Computed values

Q: What does PBE give for neutral Agᵢ in hcp silver (36-atom supercell, referenced to the pure elements) (remark: doubtful: it includes the strain energy of another functional's geometry)?
A: The ΔEf is 5.13 eV.

Q: What does HSE06@PBE give for ordered Ge₁.₅Si₁.₅N₄ (Pm)?
A: The theoretical largest gap near EF is 4.819 eV and the theoretical electronic gap between occupied and empty levels is 4.819 eV.

Q: What does PBE give for a (110) slab of magnesium telluride (MgTe) (F-43m) (11.5 Å thick)?
A: The CBM depth below vacuum is 3.32 eV.

Task: estimate the PBE result for B5N2P3 (Imm2).
Answer: cell length a 2.972 Å, b 14.80 Å, cell parameter along the c axis 4.218 Å, crystal density 3.134 g/cm³, mean nearest-neighbor separation 1.720 Å and closest atom–atom distance 1.590 Å

Q: What does MACE-MPA-0 (machine-learned potential) give for FeCo₂Ni₅ (Pm)?
A: The bulk modulus B0 is 201 GPa.

Task: estimate the BLYP result for a (001) slab of CoPd (C2/m) (4.4 Å thick) (remark: doubtful: it includes the strain energy of another functional's geometry).
Answer: E_surf 1.23 J/m2

Task: estimate the r2SCAN result for ordered W₀.₂₅Mo₀.₇₅ (C2/m).
Answer: closest atom–atom distance 2.733 Å

Q: What does LDA give for SbAs₃ (R3m)?
A: The ω_max(Γ) of the simulation cell is 225.3 1/cm.

Q: What does PBE give for CaIrS₂O (Cmcm)?
A: The volume per atom is 16.6 Å³/atom.

Q: What does PBEsol give for a two-dimensional structure of ordered MgI₀.₂₅Br₁.₇₅ (remark: doubtful: the cell and its end members may not have kept one structure)?
A: The ΔE_mix vs. isostructural 2D MgI₂ and 2D MgBr₂ is 4.437 meV atom⁻¹.

Q: What does PBEsol give for DyTaO4 (P2/c) (remark: not the ground state; doubtful: the cells may be in different spin or electronic states, so their differences needn't come from the stated change)?
A: The theoretical bandgap energy is 0.00 eV.

Q: What does r2SCAN give for a (110) slab of bcc iron (Im-3m) (13.8 Å thick)?
A: The net magnetization is 2.71 μB/atom.

Task: estimate the PBE0@PBE result for neutral V_S (site 2 of 3) in ordered Cd₀.₅Zn₀.₅S₀.₇₅Se₀.₂₅ (P3m1) (calculated in a cell of 32 atoms).
Answer: theoretical largest gap near EF 2.594 eV and theoretical electronic gap between occupied and empty levels 2.594 eV

Q: What does rev-vdW-DF2 give for MnBi₂S₂Te₂ (R3m)?
A: The maximum site-projected spin moment is 4.186 Bohr magnetons.

Q: What does PBE give for a thin film exposing the (11-20) face of CoAg (~8 Å thick ({110} of the parent cubic lattice), outermost Ag replaced by Ru)?
A: The D(E) averaged from about 0.2 eV below to about 0.2 eV above EF is 1.227 states/eV per atom, the spin polarization ratio near the Fermi energy is -73.27 % and the maximum site-projected spin moment is 1.973 Bohr magnetons.

Task: estimate the PBEsol result for Cr_Ti in TiIrO₄ (P-42₁m) (substituted fraction x = 1/4).
Answer: D(E) averaged from about 0.4 eV below to about 0.4 eV above EF 0.396 states/eV per atom, spin polarization ratio near the Fermi energy 9.07 %, total spin magnetic moment of the cell 1.531 Bohr magnetons and maximum site-projected spin moment 1.983 Bohr magnetons

Q: What does PET-OMAD-S (machine-learned potential) give for MoSi₇C₈ (R3m)?
A: The G_VRH is 139.9 GPa, the Hill-averaged Young's modulus is 344.6 GPa, the single-crystal elastic constant C11 is 422.0 GPa, the single-crystal elastic constant C12 is 116.5 GPa, the single-crystal elastic constant C13 is 88.81 GPa and the single-crystal elastic constant C33 is 493.3 GPa.

Q: What does PBEsol give for a neutral Sc vacancy (site 2 of 2) in Sc2Zn2InGaO8 (Cm) (28-atom cell)?
A: The total spin magnetic moment of the cell is 2.992 Bohr magnetons and the maximum site-projected spin moment is 0.316 Bohr magnetons.

Q: What does GFN1-xTB (tight binding) give for SnGeSi4 (Cm)?
A: The volume per atom is 25.7 Å³/atom.

Q: What does PBE give for TaVO₅ (P2₁/m)?
A: The closest atom–atom distance is 1.593 Å.

Task: estimate the PBE result for FeCo₄ (I4/mmm).
Answer: bulk modulus B0 201 GPa

Q: What does r²SCAN+D3(BJ) give for N_S (next to 3 Hf) in HfSnS₂Se₂ (P3m1) (substituted fraction x = 1/8) (remark: doubtful)?
A: The theoretical largest gap near EF is 0.719 eV.

Q: What does LDA give for BaCaTiNbO6 (P4mm) (remark: doubtful: it includes the strain energy of another functional's geometry)?
A: The E_f is -3.35 eV per atom.

Q: What does PBE+rVV10L give for TaTiPN (I-4m2) (remark: doubtful: it includes the strain energy of another functional's geometry)?
A: The E_f is -0.80 eV per atom.

Q: What does PBEsol give for a (010) slab of ordered Hf₀.₅Ti₀.₅Ge (P2₁/m) (11.4 Å thick)?
A: The work function φ is 3.78 eV.

Q: What does PBEsol give for Si_Ge in YAl₂Ge₂ (P-3m1) (substituted fraction x = 1/12) (remark: doubtful: it includes the strain energy of another functional's geometry)?
A: The substitution energy is 0.11 eV.

Q: What does PBE give for neutral V_O (site 2 of 6) in La₃YO₆ (P3m1) (calculated in a cell of 30 atoms)?
A: The mean radial shift ⟨Δr⟩ of the defect's first neighbours (negative if inward) is 0.092 Å and the largest displacement magnitude among host-lattice atoms is 0.541 Å.

Q: What does HSE06 give for Sb_Pb in a sheet of lead(II) bromide (PbBr₂) (dopant: Sb, 25%)?
A: The CBM depth below vacuum is 4.55 eV.

Task: estimate the mBJ result for neutral Fᵢ in germanium nitride (Ge₃N₄) (I-43d) (calculated in a cell of 28 atoms).
Answer: total spin magnetic moment of the cell 1 Bohr magnetons and maximum site-projected spin moment 0.142 Bohr magnetons

Q: What does PBEsol give for NiNb₂S₅ (Cmcm) (remark: doubtful: it includes the strain energy of another functional's geometry)?
A: The E_f is -1.06 eV per atom.

Q: What does LDA give for a two-dimensional structure of CuCrTe₂ (P-4m2) (3L)?
A: The net magnetization is 0.75 μB/atom.

Task: estimate the PET-MAD-S 1.6 (machine-learned potential) result for Ti_Nb in TaNbO₅ (Pm) (substituted fraction x = 1/4).
Answer: substitution energy 0.85 eV